Calculated properties

TaNbW in Fmm2, neutral tantalum monovacancy / r²SCAN / E_f(VX) for the least electronegative element X: 3.51 eV / vacancy-induced change in total magnetic moment: 0.00 Bohr magnetons
AlGe in P21/c, neutral Al vacancy / r²SCAN / E_f(VX) for the least electronegative element X: 2.24 eV / vacancy-induced change in total magnetic moment: 0.00 Bohr magnetons